DFT results

formula  case  theory  remark  result
beta-Si3N4 (10-10) (clean surface)  surface N atom (bonded to 2 Si, and to In of the adsorbate; level with the adsorbate-free surface's top heavy atom; one of 2 alike) beside reacted InMe3 (split into CH3In (on N) and 2 × CH3 (on Si)), coverage 0.76 per nm²  PBEsol ΔSCF on r2SCAN+rVV10 geometries  its lab check passed, but had no case like this; other products may be lower  core-level N 1s binding energy (from the vacuum level of the adsorbate-free surface, calibrated to one measured line) 402.64 eV; core-level N 1s binding-energy shift (relative to the substrate's own line) -1.02 eV
AlN(10-10) (clean surface)  N atom (in C6H14N; bonded to 2 C, and to Al of the surface) of the adsorbed product of the step SiH3(NiPr2) → SiH3* + NiPr2*, coverage 1.08 per nm²  r2SCAN ΔSCF on r2SCAN+rVV10 geometries  its lab check passed, but had no case like this; the product may have lower forms  core-level N 1s binding energy (from the vacuum level of the adsorbate-free surface, calibrated to one measured line) 402.62 eV; core-level N 1s binding-energy shift (relative to the substrate's own line) 1.51 eV; initial-state part of the N 1s shift (relative to the substrate's own line) 1.22 eV; final-state (screening) part of the N 1s shift (relative to the substrate's own line) 0.29 eV
hydroxylated monoclinic HfO2(001), with 7.6 bridging OH per nm²  N atom (in C3H8HfN; bonded to 2 C and Hf) of the adsorbed product of the step O-H* + (O)2Hf(NEtMe)2* → (O)3Hf(NEtMe)* + HNEtMe (earlier: Hf(NEtMe)4 binds at O-H and loses NEtMe as HNEtMe, then the grafted group loses NEtMe as HNEtMe to another O-H), coverage 0.95 per nm²  r2SCAN ΔSCF on r2SCAN+rVV10 geometries  its lab check passed, but had no case like this; the product may have lower forms  core-level N 1s binding energy (from the vacuum level of the adsorbate-free surface, calibrated to one measured line) 402.73 eV